Calculated properties

Compound & Space group & Functional & Remark & Site magnetic moment (max.) [μ_B] & Volume magnetization μ0M [T] & Absolute value of the spin polarization at EF [%] & Energy change from FM to the most stable non-FM ordering [meV per magnetic atom] \\
\hline
MoMn3B4 & Pm & DFT (r2SCAN) & - & 2.60 & 1.17 & 11 & 79 \\
FeB₄ & Pnnm, #58 & DFT (r2SCAN) & the magnetic order is undecided & 0.13 & 0.06 & 57.9 & 2 \\